Calculated properties

At the HSE06 level, Heusler TaRu$_2$Al in Fm$\bar{3}$m, no. 225 (remark: doubtful) shows a calculated smallest direct gap of 0.874 eV. In experiments on unstrained HfSi2 (Cmcm), the band gap is 0 eV (metallic, no gap). According to M06-SX, ZrSi2-type hafnium disilicide (under biaxial strain of +1.5% in the (010) plane) has a calculated band gap of 0.00 eV. According to PBEsol, Cd$_6$SSe$_2$Te$_3$ in Pm, no. 6 has a bulk modulus of 47 GPa. According to r2SCAN, LiNaHgF6 in P312 has a density of 5.050 g/cm³, a mean distance to the nearest neighbour of 2.106 Å, a lattice constant a of 5.501 Å, a lattice constant c of 4.322 Å and a mean distance from the Li site to its 6 nearest neighbours of 2.092 Å.